Simulation summary

Q: What does r²SCAN+rVV10 give for Ta$_{4}$AlC$_{3}$(0001) grown on Sm$_{2}$O$_{2}$Te(102) (remark: this method failed a lab check: work of separation)?
A: The work of separation is 1.31 J/m².

Q: What does r²SCAN+rVV10 give for TaGe$_{2}$(10$\bar{1}$1) grown on Pd$_{5}$B$_{2}$(100)?
A: The work of separation is 3.13 J/m² and the shortest distance across is 2.37 Å.

Task: estimate the r²SCAN result for YSi on GaAs(001).
Answer: interface energy -0.959 J/m²

Q: What does r²SCAN+rVV10 with HSE06 band edges give for a CaO$_{2}$H$_{2}$(0001)/MgI$_{2}$(0001) stack?
A: The valence offset (film less substrate) is 0.779 eV and the conduction offset (film less substrate) is 2.78 eV.